Computed values

According to PET-OMAD-S+D3(BJ) (machine-learned potential), Hg7S4Se3 [R3m, no. 160] has a frequency of the lowest Γ-point optical mode (negative values denote imaginary frequencies) of 11.87 cm-1.
At the PET-OMat-S (machine-learned potential) level, titanium cobalt nickel silicide (TiCoNi2Si8) [Cmmm, no. 65] shows a frequency of the lowest Γ-point optical mode (negative values denote imaginary frequencies) of -127.1 cm-1.
At the AM05 level, B2 CuPd [Pm-3m, no. 221] (+2% biaxial strain in the (001) plane) shows a frequency of the lowest Γ-point optical mode (negative values denote imaginary frequencies) of 210.4 cm-1.
At the rigid-ion Morse (force field) level, Mg4GeSiO8 [F-43m] shows a frequency of the lowest Γ-point optical mode (negative values denote imaginary frequencies) of 214.6 cm-1.
According to PET-MAD-S 1.6 (machine-learned potential), hafnium titanium niobium nitride (HfTiNbN3) [P3m1, no. 156] has a frequency of the lowest Γ-point optical mode (negative values denote imaginary frequencies) of 110.6 cm-1.
According to r²SCAN, NiSi2 [Fm-3m] has a frequency of the lowest Γ-point optical mode (negative values denote imaginary frequencies) of 318.3 cm-1.
According to rigid-ion Morse (force field), ordered Zr0.5Ti0.5O2 [I-4m2, no. 119] (-3% biaxial strain in the (001) plane, other dimensions held) has a frequency of the lowest Γ-point optical mode (negative values denote imaginary frequencies) of 228.0 cm-1.
At the MACE-MPA-0 (machine-learned potential) level, MnPtSb [F-43m] shows a frequency of the lowest Γ-point optical mode (negative values denote imaginary frequencies) of 152.9 cm-1.